crystal & symmetry & case & functional & remark & result & lab value \\
\hline
Cd2AsH & R3m & at 2 GPa & LDA & - & DOS within ~0.2 eV of E$_{F}$ 0.160 states/eV per atom; average Fermi velocity 4.557 10⁵ m/s & - \\
CdSnTe2 & P4mm & - & rev-vdW-DF2 & - & density ρ 6.305 g/cm^3; avg. NN distance r$_{NN}$ 2.968 Å; a-axis lattice constant 5.612 Å; c-axis lattice parameter 4.067 Å; average of the 4 shortest interatomic distances from the Te site 3.035 Å & - \\
ZrTiV$_{2}$N$_{4}$ & P2/m, No. 10 & - & PBEsol & doubtful & DOS within ~0.2 eV of E$_{F}$ 0.531 states/eV per atom & - \\
H2O & P42nm & - & PBE+D3(BJ) & - & E$_{form}$ -1.0 eV per atom & H2O (ice I (hexagonal), P63/mmc): formation enthalpy = -292.72 kJ/mol, or -1.0113 eV/atom (273 K) \\
Ag3VO4 & C2/c & +3% biaxial strain in the (001) plane, other dimensions held & r2SCAN & - & hole effective mass (harmonic mean over directions) 1.290 m_e; strain-induced change in total energy 8.389 meV atom⁻¹; avg. in-plane stress (+ = tension) 2.924 GPa & - \\
Au2Ag3In3 & Pmm2 & -3% uniaxial strain along [100] & PBEsol & doubtful & strain-induced change in total energy 3.334 meV atom⁻¹ & - \\
BaSr2Sn3O9 & P4/mmm & -1.6% biaxial strain in the (001) plane & r2SCAN & - & theoretical minimum direct band gap 3.039 eV & - \\
Zr$_{3}$CN$_{2}$ & C2/m, No. 12 & C2/m chemical order, 56% hetero-pairs & PET-OMat-S (machine-learned potential) & - & average volume per atom 12 A^3/atom & - \\
Zr$_{4}$InAlN$_{2}$ & P-6m2, No. 187 & - & PET-OMAD-S (machine-learned potential) & - & bulk modulus B 131 GPa & - \\
platinum(IV) sulfide & P-3m1, No. 164 & uniaxial strain ε = +2% along [1-100] & PBE+D3(BJ) & - & strain averaged over the two transverse directions -0.797 % & - \\
Sr2HfPbO6 & Fm-3m & at 5 GPa & PET-OMAD-S (machine-learned potential) & - & shear modulus (VRH average) 76.14 GPa; Young's modulus (Voigt–Reuss–Hill average) 198.3 GPa; elastic modulus C$_{11}$ 320.0 GPa; elastic modulus C$_{12}$ 90.25 GPa; elastic modulus C$_{44}$ 57.49 GPa & - \\
ilmenite-type cadmium metastannate & - & - & PBEsol & - & theoretical bandgap 1.1 eV & band gap = 3.07 eV (ilmenite) \\
Ge$_{2}$STe & P4/mmm, No. 123 & - & MACE-MPA-0 (machine-learned potential) & - & E$_{form}$ -0.1 eV per atom & - \\
zirconium(II) iodide & - & two-dimensional (2D) nanosheet & r2SCAN & - & electron affinity 3.8 eV & - \\
potassium fluorogermanate & P-3m1, No. 164 & uniaxial strain ε = +0.5% along [0001] & PBEsol & - & a-axis lattice constant 5.624 Å; c-axis lattice parameter 4.666 Å; density ρ 3.440 g/cm^3; avg. NN distance r$_{NN}$ 2.046 Å; shortest bond length from F to its first coordination sphere 1.820 Å; maximum first-shell F–neighbour separation r$_{max}$ 1.820 Å & unstrained K2GeF6 (P-3m1): a = 5.62, c = 4.65 Å (X-ray diffraction), density = 3.32 g/cm³ \\
Sr$_{2}$TiSnO$_{6}$ & Fm-3m, No. 225 & - & r2SCAN0 & - & theoretical bandgap 6.0 eV & - \\